Computed values

With r²SCAN, we obtain for ThPt₂B₂C in #139 a reflectance at 450 nm of 38 %, a reflectance at 550 nm of 39 %, a reflectance at 633 nm of 43 % and a reflectance at 650 nm of 43 %.
Calculations on Ti5Ga2Al in I4/mmm with r²SCAN yield an interband imaginary permittivity ε″ at 3 eV of 14 and an interband imaginary permittivity ε″ at 5 eV of 9.5.
Calculations on (NH₄)₂Nd₂(CO₃)(C₂O₄)₃·2H₂O in #2 with r2SCAN+rVV10 yield a volume per atom of 10 A^3/atom.
With r²SCAN, we obtain for SrPtAs in #187 a mean Bader atomic volume of strontium of 18.6 Å^3, a mean Bader atomic volume of platinum of 27.8 Å^3 and a mean Bader atomic volume of arsenic of 24.5 Å^3.